Calculated properties

Within r2SCAN, Hf10NiPd intermetallic (C2/m) (remark: doubtful: the cell and its end members may not have kept one structure) is found to have a formation energy referenced to the Cmmm phases of Hf5Pd and Hf5Ni of 7.388 meV per atom.